A Hf–Zr defect pair (Hf_Si–Zr_Si) in α-quartz silica (charge +1, spin 1/2, about C1 symmetry, nucleus: O with 1 Hf at 2.08 Å and 1 Zr at 2.19 Å, with the most spin) was studied in HSE06, where its a_iso(¹⁷O) equals -40.5 MHz, its ¹⁷O dipolar hyperfine coupling T (A∥ = a_iso + 2T) equals -129 MHz, its quadrupolar coupling constant χ of oxygen-17 equals -15.2 MHz, its asymmetry of the EFG tensor equals 0.24, its Voronoi spin population of the atom equals 0.891 electrons and its local s-channel spin population (PAW-sphere projection) equals 0.012 electrons.
N on O's site next to Ta on Zr's site in monoclinic ZrO2 (P21/c) (charge -1, spin 1/2, on the O site with 4 Zr at a mean 2.21 Å, about C1 symmetry, nucleus: O with 3 Zr at 2.15 to 2.28 Å and 1 Ta at 2.26 Å, 2.26 Å from the atom with the most spin) was studied in PBEsol on HSE06 geometries, where its a_iso(¹⁷O) equals 0.62 MHz, its ¹⁷O dipolar hyperfine coupling T (A∥ = a_iso + 2T) equals -3.01 MHz, its quadrupolar coupling constant χ of oxygen-17 equals 0.81 MHz and its Voronoi spin population of the atom equals 0.029 electrons.
W on Hf's site in HfZrO4 (Pc) (polar orthorhombic phase, Hf and Zr in alternate (001) planes, charge +1, spin 1/2, about C1 symmetry, nucleus: O with 1 W at 2.00 Å, 2 Zr at 2.16 to 2.27 Å and 1 Hf at 2.37 Å, 2.0 Å from the atom with the most spin) was studied in r²SCAN on HSE06 geometries (remark: in a test radical the isotropic part was over 25% off the all-electron value), where its a_iso(¹⁷O) equals -0.95 MHz and its ¹⁷O dipolar hyperfine coupling T (A∥ = a_iso + 2T) equals -3.86 MHz.
Within DD-PBE0 on HSE06 geometries, Te replacing O (Te_O) in beta-gallium oxide (#12) (charge +1, spin 1/2, on the O site with 3 Ga at a mean 1.91 Å, about Cs symmetry, nucleus: O with 3 Ga at 1.85 to 1.94 Å, 3.26 Å from the atom with the most spin, mean of 2 alike) (remark: this charge is never the stable one) is found to have an a_iso(¹⁷O) of -17.6 MHz, a ¹⁷O dipolar hyperfine coupling T (A∥ = a_iso + 2T) of -4.25 MHz, a quadrupolar coupling constant χ of oxygen-17 of 6.76 MHz and a Voronoi spin population of the atom of 0.031 electrons.